Simulation summary

Zr$_2$Pd$_2$LiAg (#38) | HISS (remark: doubtful: the cell and its end members may not have kept one structure) | energy of mixing from ZrPdAg and ZrPdLi in the I4mm structure -20.03 meV/atom